Computed values

| formula | symmetry | method | theoretical smallest direct band-gap energy Eg,dir [eV] | theoretical Eg (with SOC) [eV] |
|---|---|---|---|---|
| Ge2WN4 | P63/mmc, No. 194 | HSE06 hybrid DFT | 2.37 | 1.45 |